r²SCAN+U predicts that alpha-MnMoO4-type CrVO4 (space group C2/m) has a swelling on filling with Li of 7.2 %, a mean voltage on filling with Li of 2.02 V, an energy above rivals once filled with Li of 151 meV per atom, a Li atoms taken up per formula unit of 1 and a mean binding energy of Li in the voids of 2.02 eV.